Ca7Pt2Au2 (space group Imm2) by r2SCAN => ρλ figure of merit along the worst transport axis 27.3 ×10⁻¹⁶ Ω m²
NbNi2S3 (space group P21/m) by r²SCAN+rVV10 => ρλ figure of merit along the worst transport axis 106 ×10⁻¹⁶ Ω m²
LaRu2Zn2C (space group P4/mmm) by r2SCAN => ρλ figure of merit along the worst transport axis 25.9 ×10⁻¹⁶ Ω m²
Y2Rh2Pd (space group P4/mbm) by r2SCAN => ρλ figure of merit along the worst transport axis 31.1 ×10⁻¹⁶ Ω m²
Sc3PtSn3 (space group C2/m) by r2SCAN => ρλ figure of merit along the worst transport axis 46.9 ×10⁻¹⁶ Ω m²
CuGe3As4 (space group Pmn21) by r2SCAN => ρλ figure of merit along the worst transport axis 192 ×10⁻¹⁶ Ω m²
In5Ga2Sn4 (space group P2/m) by r2SCAN => ρλ figure of merit along the worst transport axis 15.2 ×10⁻¹⁶ Ω m²
Sr3LaPt2 (space group C2/m) by r2SCAN => ρλ figure of merit along the worst transport axis 44.2 ×10⁻¹⁶ Ω m²
Sc3Cu2Ga3 (space group Cmcm) by r2SCAN => ρλ figure of merit along the worst transport axis 30.7 ×10⁻¹⁶ Ω m²
CaIrZn (space group Imma) by r2SCAN => ρλ figure of merit along the worst transport axis 17.5 ×10⁻¹⁶ Ω m²
Cr5MnSi2 (space group P-4m2) by r2SCAN => ρλ figure of merit along the worst transport axis 12.7 ×10⁻¹⁶ Ω m², current spin polarization -19 %
ZrMn6Ga6 (space group Imm2) by r2SCAN => ρλ figure of merit along the worst transport axis 62.6 ×10⁻¹⁶ Ω m²
Y4NSe2S (space group P2/m) by r2SCAN => ρλ figure of merit along the worst transport axis 43.0 ×10⁻¹⁶ Ω m²
Ni3Si2 (space group Pnma) by r2SCAN => ρλ figure of merit along the worst transport axis 18.8 ×10⁻¹⁶ Ω m²
ordered Hf0.2Ti0.8Ir (space group P4/mmm) by r2SCAN => ρλ figure of merit along the worst transport axis 10.8 ×10⁻¹⁶ Ω m²
Nd2Ni5B4 (space group C2/m) by r2SCAN => ρλ figure of merit along the worst transport axis 29.0 ×10⁻¹⁶ Ω m²
Pt3BiSbSe2 (space group C2/m) by r2SCAN => ρλ figure of merit along the worst transport axis 48.0 ×10⁻¹⁶ Ω m²
Mn2Ir (space group Pnma) by r2SCAN => ρλ figure of merit along the worst transport axis 29.4 ×10⁻¹⁶ Ω m²
Mn3Co (space group I4/mmm) by r2SCAN => ρλ figure of merit along the worst transport axis 36.5 ×10⁻¹⁶ Ω m², current spin polarization 70 %
Y3BiSb2 (space group P-3m1) by r²SCAN+rVV10 => ρλ figure of merit along the worst transport axis 72.8 ×10⁻¹⁶ Ω m²
Ag7AuF12 (space group Immm) by r2SCAN => ρλ figure of merit along the worst transport axis 224 ×10⁻¹⁶ Ω m², current spin polarization 91 %
NbNiRuIr (space group Pmmm) by r2SCAN => ρλ figure of merit along the worst transport axis 12.7 ×10⁻¹⁶ Ω m²
Mg6Pd5As (space group Immm) by r2SCAN => ρλ figure of merit along the worst transport axis 18.4 ×10⁻¹⁶ Ω m²
La2RhPt4Ga3 (space group P-4m2) by r2SCAN => ρλ figure of merit along the worst transport axis 24.5 ×10⁻¹⁶ Ω m²
HfTaNb4 (space group C2/m) by r2SCAN => ρλ figure of merit along the worst transport axis 8.69 ×10⁻¹⁶ Ω m²
YSc5Zn4 (space group P4/mmm) by r2SCAN => ρλ figure of merit along the worst transport axis 24.9 ×10⁻¹⁶ Ω m²
Hf3Rh2CuGaAl2 (space group Amm2) by r2SCAN => ρλ figure of merit along the worst transport axis 88.8 ×10⁻¹⁶ Ω m²
La2Ag3Au4 (space group Fmmm) by r2SCAN => ρλ figure of merit along the worst transport axis 18.0 ×10⁻¹⁶ Ω m²
Ca2Pd3In5 (space group Cmc21) by r2SCAN => ρλ figure of merit along the worst transport axis 37.8 ×10⁻¹⁶ Ω m²
Ti2Cu3 (space group P4/nmm) by r2SCAN => ρλ figure of merit along the worst transport axis 73.4 ×10⁻¹⁶ Ω m²
Sc3Pd5 (space group Cmmm) by r2SCAN => ρλ figure of merit along the worst transport axis 19.7 ×10⁻¹⁶ Ω m²
Sc3Rh7P4 (space group C2/m) by r2SCAN => ρλ figure of merit along the worst transport axis 27.1 ×10⁻¹⁶ Ω m²